Computed values

| formula | case | functional | remark | result |
|---|---|---|---|---|
| a-InGaZnO<sub>4</sub> | In atom (bonded to 5 O; 2.78 Å from the defect) at interstitial H (charge +1; as a hydroxyl; nearest metals Ga at 2.4 Å, Ga at 2.6 Å, In at 2.7 Å, In at 2.8 Å and In at 2.8 Å) | LAK on r2SCAN geometries | such values missed their lab check, which had only other elements; a learned potential made the glass | quadrupole coupling C_Q of ¹¹⁵In 260 MHz |
| amorphous In2O3 | In atom (bonded to 6 O; 3.29 Å from the defect) at an O vacancy holding one H (charge +1; as H on metal; the missing O was bonded to 3 In; nearest metals In at 2.3 Å, In at 2.7 Å, In at 2.8 Å, In at 2.8 Å and In at 3.6 Å) | r²SCAN | such values missed their lab check, which had only other elements; a learned potential made the glass; the sign means little, as η is near 1 | quadrupole coupling C_Q of ¹¹⁵In 124 MHz; field-gradient asymmetry η 0.99 |
| amorphous In-Ga oxide (In:Ga = 3:1) | In atom (bonded to 6 O; 3.17 Å from the defect) at interstitial H (charge +1; as a hydroxyl; nearest metals In at 2.6 Å, In at 2.7 Å, In at 2.8 Å, In at 2.9 Å and In at 3.0 Å) | r²SCAN | such values missed their lab check, which had only other elements; a learned potential made the glass; includes a lasting rearrangement of the glass | quadrupole coupling C_Q of ¹¹⁵In 175 MHz; field-gradient asymmetry η 0.18 |
| amorphous mixed oxide of indium, gallium and zinc in the atomic proportions 2:1:1 | In atom (bonded to 5 O; to 6 O without the defect; 2.19 Å from the defect) at an O vacancy (charge 0; the missing O was bonded to 3 In and 1 Zn; nearest metals Zn at 1.8 Å, In at 1.9 Å, In at 2.1 Å, In at 2.2 Å and In at 3.6 Å) | HSE06 on r2SCAN geometries | such values missed their lab check, which had only other elements; a learned potential made the glass; includes a lasting rearrangement of the glass | quadrupole coupling C_Q of ¹¹⁵In 168 MHz |